DFT results

| compound | symmetry | theory | remark | energy of mixing from Sr3MnSnO7 and Sr3TiSnO7 in the I4mm structure [meV/atom] |
|---|---|---|---|---|
| Sr6TiMnSn2O14 | Amm2, orthorhombic | HSE06 | doubtful: it includes the strain energy of another functional's geometry | -6.943 |